Simulation summary

Crystal & Symmetry & System & Method & T$_c$ (iso. Eliashberg, r2SCAN, incl. any SOC correction) [K] \\
\hline
NiBe3 & Fm-3m & spin-orbit: if heavy & isotropic Eliashberg theory in r2SCAN & 1.8 \\
CuRuSe$_4$ & P2$_1$/c & spin-orbit: if heavy & isotropic Eliashberg theory in r2SCAN & 0.0 \\
Ti$_5$C$_4$H & P3m1 & - & isotropic Eliashberg theory in r2SCAN & 0.0 \\
V4C2P & Cmcm & spin-orbit: if heavy & isotropic Eliashberg theory in r2SCAN & 4.4 \\
Ca$_6$AgIn$_2$ & P4$_2$/mnm & - & isotropic Eliashberg theory in r2SCAN & 0.0 \\
TiTc$_3$ & Fm$\bar{3}$m & spin-orbit: if heavy & isotropic Eliashberg theory in r2SCAN & 10.8 \\
La$_3$CuN$_3$ & P4/mmm & - & isotropic Eliashberg theory in r2SCAN & 0.0 \\
Rb$_3$Ag & P2$_1$/m & spin-orbit: if heavy & isotropic Eliashberg theory in r2SCAN & 0.0 \\